* TiSiN2O (Cc): DFT (PBE) formation energy -1.70 eV/atom